Simulation summary

r2SCAN+rVV10 run on Lu3Pt4 (R-3) finished: E_form = -1.31 eV atom⁻¹
HSE06 run on Cu₂ZnSiSe₄ (copper zinc silicon selenide) (Pmn2₁) finished: E_form = -0.55 eV atom⁻¹